Calculated properties

formula & space group & system & method & remark & ballistic conductance G_b with E_F shifted by -0.2 eV [G₀] & ballistic conductance G_b with E_F shifted by -0.1 eV [G₀] & ballistic conductance G_b with E_F shifted by +0.1 eV [G₀] & ballistic conductance G_b with E_F shifted by +0.2 eV [G₀] \\
\hline
TaC & No. 225 & unsupported nanowire of diameter 0.79 nm with its axis along [110], made, 14 atoms per repeat, as Ta7C7, 300 K, current along the wire & r2SCAN & not checked against measurements; magnetic here, unlike the bulk, perhaps spuriously; functionals differ widely on its moments; another spin state competes & 4.20 & 3.88 & 3.42 & 3.25 \\